Mn3Pt in Pm-3m, Co_{Mn}, 1 in 24 by PBEsol+DMFT → largest local d moment surviving at long times in the paramagnet 2.385 μ_B, largest equal-time local magnetic moment of any d shell 2.955 μ_B